Mg1 O3 Si1 [P2₁/c]
functional: HSE06
mean electron effective mass: 0.43 electron masses

C10H6N4O4 [Fmmm]
functional: r2SCAN+D3(BJ)
remark: doubtful
mean electron effective mass: 1.49 electron masses

ordered Cd₀.₇₅Mg₀.₂₅Se [R3m]
functional: rVV10
mean electron effective mass: 0.07 electron masses

Be1 Cd6 Te7 [R3m]
functional: PBEsol
mean electron effective mass: 0.07 electron masses

Ba2 O7 Sb2 [C2/m]
functional: PBEsol
mean electron effective mass: 0.55 electron masses

Ga1 S1 [R-3m], at 4 GPa
functional: r2SCAN+D3(BJ)
mean electron effective mass: 0.44 electron masses

ordered Mg₀.₈Zn₀.₂S [R3m]
functional: mTASK
mean electron effective mass: 0.35 electron masses

C1 Se2 [P4₂/mnm], at 2 GPa
functional: r2SCAN+D3(BJ)
mean electron effective mass: 0.71 electron masses

ordered Ga₀.₆₂₅Al₀.₃₇₅Sb [Amm2]
functional: r2SCAN
remark: doubtful
mean electron effective mass: 0.06 electron masses

Hf1 O2 [Pbcn], +1.5% uniaxial strain along [001]
functional: LDA
mean electron effective mass: 0.93 electron masses

C4H3N3 [Pc], +4.5% uniaxial strain along [001]
functional: LDA
remark: doubtful
mean electron effective mass: 3.30 electron masses

TlHF2 [P63/mmc]
functional: HSE06
mean electron effective mass: 0.59 electron masses

C₁₀H₁₀I₄N₂Pt [C2/m]
functional: HSE06+D3(BJ)
mean electron effective mass: 3.02 electron masses

Pb6 S2 Se1 Te3 [Pmmm]
functional: r2SCAN+rVV10
remark: doubtful: the gap is so narrow that the bands may be inverted
mean electron effective mass: 0.16 electron masses

O1-NiO2 [P-3m1]
functional: rVV10
remark: doubtful: it relaxed to a cell whose proportions differ from the given one's by over 8%
mean electron effective mass: 0.74 electron masses

I2 K1 Tl1 [R-3m]
functional: r2SCAN
mean electron effective mass: 0.43 electron masses

C2H6Hg [P21/c], at 1 GPa
functional: r2SCAN+D3(BJ)
mean electron effective mass: 0.81 electron masses

Bi1 Sb1 Se4 [P-1]
functional: vdW-DF-C09
mean electron effective mass: 0.18 electron masses

Br3 K1 Yb1 [Pm-3m], -0.75% biaxial strain in the (111) plane
functional: PBEsol
mean electron effective mass: 0.36 electron masses

Li1 Lu1 S2 [R-3m], -3% biaxial strain in the (0001) plane
functional: LDA
mean electron effective mass: 0.36 electron masses

AgCuCdSiSe4 [I-4]
functional: HSE06
mean electron effective mass: 0.14 electron masses

Cd1 Cl1 I1 [P2₁/m]
functional: HSE06+D3
mean electron effective mass: 0.32 electron masses

Ge2 H6 O2 S1 [Cmcm], -2.25% uniaxial strain along [010], other dimensions held
functional: rVV10
mean electron effective mass: 0.76 electron masses

Cl1 Cs1 O6 Pd1 [P312]
functional: r2SCAN
mean electron effective mass: 2.31 electron masses